DFT results

VB3 (C2/m, no. 12), neutral vanadium vacancy (Vac(V)), 24-atom host supercell
functional: r2SCAN
mean radial shift ⟨Δr⟩ of the defect's first neighbours (negative if inward): -0.043 Å
max. displacement of host atoms: 0.099 Å

Na2ThF6 (P321), S substituting for F (3-fold site), 1 in 18
functional: HSE06
substitutional energy: 5.69 eV